Computed values

Within HSE06 on r2SCAN+rVV10 geometries, m-HfO2 (space group P21/c) with substitutional Sc at 3.12% of cation sites and H at 1.56% of anion sites (unstressed, disorder represented by a single Hf31ScO63H quasirandom cell) (remark: not checked against measurements) is found to have a calculated band gap (counting any defect levels) of 5.7 eV.